According to HSE, Mg2Cd2Te3S (space group Cm) has a bulk elastic modulus of 42 GPa. At the MACE-MPA-0 (machine-learned potential) level, rhombohedral Li$_{3}$Cs$_{3}$Sb$_{2}$ (space group R$\bar{3}$m) shows a bulk elastic modulus of 14 GPa. According to HSE, trigonal Ga$_{4}$NP$_{2}$Sb (space group P3m1) (-2% uniaxial deformation along [1$\bar{1}$00]) has a theoretical band gap of 0.00 eV. At the r²SCAN level, orthorhombic Al$_{2}$SrO$_{4}$ (space group Pnma) (under 10 GPa pressure) shows an ε$_{s}$ of 10.6.